## CsRbS2 in Imm2, neutral Rb vacancy, 32-atom cell, from the pure elements
r2SCAN+rVV10 results
energy of formation: 2.94 eV

## CuAg3Cd2Sn2Se8 in #5
PET-OMat-S (machine-learned potential) results
bulk elastic modulus: 46 GPa